Computed values

ωB97M-V/SMD//B3LYP-D4 gives the second transition state in the aqueous cleavage of the In-As bond of In(OH)2(H2O)-AsH2 (a cluster model of InAs) by OH⁻ (2 further explicit waters, etchant at 1 mol/L, hydrolysis; at this point: H transfer) a In-As Wiberg bond order (bond to the leaving group) of 0.04, an intrinsic atomic orbital charge on the central In of 1.56 e and an intrinsic atomic orbital charge on the leaving As of -0.38 e.
ωB97M-V/SMD//B3LYP-D4 predicts that the third transition state for In–As bond cleavage in In(OH)$_2$(H$_2$O)-AsH$_2$ (InAs cluster model) by HBr in water (3 further explicit waters, etchant at 1 mol/L, its parts already together, a path on which the metal first binds the new group; at this point: In-As breaks) has a In-As Wiberg bond order (bond to the leaving group) of 0.14 and an intrinsic atomic orbital charge on the leaving As of 0.15 e.